Simulation summary

At the PBEsol level, a thin film exposing the (001) face of Ca2CdO3 (about 10 Å thick ({110} on the underlying cubic axes), with Mg for the outermost Ca) shows an electron affinity (EA) of 3.53 eV.
According to LDA, a nanosheet of monoclinic SbS2 (space group C2/m, monoclinic) (1 layer) has an electron affinity (EA) of 4.28 eV.
According to HSE06, the (010) surface of Cu2SiS3 (space group Fdd2) (16.5 Å film) has an electron affinity (EA) of 3.93 eV.
At the HSE06 level, trigonal ordered AlP0.75As0.25(11-20) (space group P3m1, trigonal) (9.7 Å film) shows an electron affinity (EA) of 3.64 eV.
At the PBEsol+D3(BJ) level, a nanosheet of rhombohedral BSe (space group R3m, rhombohedral) (1 layer) shows an electron affinity (EA) of 2.57 eV.
At the r²SCAN level, the (100) surface of Li4CuNBr2 (space group Immm) (3.6 Å film) shows an electron affinity (EA) of 2.64 eV.
At the HISS level, orthorhombic Pb4SnSe2Te3(010) (space group Imm2, orthorhombic) (6.3 Å film) shows an electron affinity (EA) of 3.10 eV.
At the LDA level, tetragonal BeCN2(100) (space group I-4m2, tetragonal) (5.9 Å film) shows an electron affinity (EA) of 2.02 eV.
At the r²SCAN level, trigonal CaPdSeO6(11-20) (space group P312, trigonal) (7.5 Å film) shows an electron affinity (EA) of 6.03 eV.
At the vdW-DF3-opt2 level, the (100) surface of CdHg2Zn2Te5 (space group I-4m2) (6.7 Å film) shows an electron affinity (EA) of 4.26 eV.
At the r²SCAN level, neutral antisite Ge on the Pt sublattice in a sheet of Ge2PtS2Te2 (35-atom cell) shows an electron affinity (EA) of 5.16 eV.
According to HISS, the (11-20) surface of In2Ga2P3As (space group P3m1) (8.0 Å film) has an electron affinity (EA) of 3.50 eV.
According to PBEsol, the (100) surface of Al5P2AsSb2 (space group Imm2) (8.2 Å film) has an electron affinity (EA) of 4.29 eV.
At the HISS level, monoclinic Y5ScN6(010) (space group C2/m, monoclinic) (15.3 Å film) shows an electron affinity (EA) of 1.65 eV.
According to mTASK, a nanosheet of trigonal CoBr2 (space group P-3m1, trigonal) (1 layer) has an electron affinity (EA) of 4.17 eV.
At the HSE06 level, trigonal SrRuOsO6(11-20) (space group P312, trigonal) (5.3 Å film) shows an electron affinity (EA) of 3.40 eV.
According to LDA, monoclinic ordered PbS0.25Se0.75(010) (space group C2/m, monoclinic) (8.6 Å film) has an electron affinity (EA) of 3.92 eV.
At the r²SCAN level, orthorhombic Mn2ZrWO8(010) (space group Cmmm, orthorhombic) (10.5 Å film) (remark: not the ground state) shows an electron affinity (EA) of 5.67 eV.
At the HSE06 level, orthorhombic InAl4P4As(100) (space group Imm2, orthorhombic) (7.9 Å film) shows an electron affinity (EA) of 4.05 eV.
According to HSE06, a neutral Bi vacancy in a sheet of BiSeBr (36-atom cell) (remark: doubtful) has an electron affinity (EA) of 6.26 eV.
According to r2SCAN+rVV10, rhombohedral InSbSnS(11-20) (space group R3m, rhombohedral) (7.1 Å film) has an electron affinity (EA) of 3.99 eV.
At the HSE06 level, orthorhombic ordered Cd0.5Zn0.5S(110) (space group Pmn2_1, orthorhombic) (10.2 Å film) shows an electron affinity (EA) of 3.74 eV.
According to r2SCAN+SOC, rhombohedral Ga4AlP3As2(11-20) (space group R3m, rhombohedral) (5.9 Å film) has an electron affinity (EA) of 4.90 eV.
According to HSE06, cubic Cs2SeCl6(110) (space group Fm-3m, cubic) (14.5 Å film) has an electron affinity (EA) of 3.61 eV.
At the r²SCAN level, ilmenite-type MgGeO3(10-11) (space group R-3, rhombohedral) (12.3 Å film) shows an electron affinity (EA) of 3.00 eV.
At the HSE06 level, trigonal ordered Ge0.5Si2.5C(11-20) (space group P3m1, trigonal) (8.4 Å film) (remark: doubtful: this k-mesh is coarse for a metal) shows an electron affinity (EA) of 4.44 eV.
At the vdW-DF-cx level, a nanosheet of monoclinic ordered GaSe0.5S0.5 (space group Cm, monoclinic) (2 layers) (remark: doubtful) shows an electron affinity (EA) of 3.66 eV.
According to HSE03, a nanosheet of rhombohedral InSbGeTe4 (space group R3m, rhombohedral) (1 layer) (remark: doubtful) has an electron affinity (EA) of 4.29 eV.
At the HSE06 level, orthorhombic CuNiSbS3(010) (space group P2_12_12_1, orthorhombic) (11.1 Å film) shows an electron affinity (EA) of 4.46 eV.
According to TASK, monoclinic K2HgCl4(010) (space group C2/m, monoclinic) (10.4 Å film) has an electron affinity (EA) of 3.71 eV.
According to HISS, a sheet of NbMo2Se6 has an electron affinity (EA) of 5.27 eV.
According to HISS, a nanosheet of monoclinic ordered Hf0.8Zr0.2Se2 (space group C2/m, monoclinic) (2 layers) has an electron affinity (EA) of 4.92 eV.